Computed values

VNbSiN in R3m, at 1.5 gigapascals; SCAN; cell volume per atom: 12.5 Å^3/atom
CsRbMnCl4 in I4mm, ferromagnetic order; r2SCAN (remark: doubtful: it includes the strain energy of another functional's geometry); formation enthalpy: -2.02 eV atom⁻¹
HfSiC2 in P6_3mc, (0001) in-plane biaxial strain of -2.25%; PBEsol; relative change in the (0001) interplanar spacing: 2.016 %
Sb4SeTe5 in C2/m; PET-MAD-S 1.6+D3(BJ) (machine-learned potential); G_Hill: 17.56 GPa; Young's modulus (Voigt–Reuss–Hill average): 43.95 GPa; polycrystalline Poisson's ratio ν (Hill average): 0.252; longitudinal wave speed cL in a polycrystal: 2.908 km/s; polycrystalline shear wave velocity: 1.675 km/s; Debye temperature from elastic constants: 174.5 K
AgCuCr2Se4 in Cm, +3% biaxial strain in the (001) plane; LDA; highest spin moment of any atom: 2.847 Bohr magnetons; strain energy per atom: 13.86 meV atom⁻¹; average in-plane stress (tensile positive): 3.966 GPa
Cd3GaC in Pm-3m; PBE; average DOS within approximately ±0.2 eV of the Fermi level: 0.373 states/eV per atom; G_Hill: 11.37 GPa; Young's modulus (Voigt–Reuss–Hill average): 32.00 GPa; elastic constant C11: 70.69 GPa; elastic constant C12: 50.81 GPa; elastic constant C44: 12.44 GPa
wurtzite zinc monoselenide, [0001] axis strained uniaxially by -0.5%; PBEsol; unit-cell edge length a: 3.979 Å; c-axis length: 6.497 Å; mass per unit volume: 5.380 g/cm^3; mean nearest-neighbour (NN) spacing: 2.437 Å; shortest Se–X distance (X in the first shell): 2.437 Å; maximum first-shell Se–neighbour separation r_max: 2.437 Å; vs expt.: unstrained ZnSe (wurtzite, P63mc): a = 3.996, c = 6.55 Å, density 5.28 g/cm³
CdZnSiO4 in Imma; PBEsol; mass per unit volume: 5.966 g/cm^3; mean nearest-neighbour (NN) spacing: 1.812 Å; unit-cell edge length a: 5.897 Å; cell parameter along the b axis: 6.091 Å; c-axis length: 8.366 Å; mean Si-site bond distance (CN = 4): 1.668 Å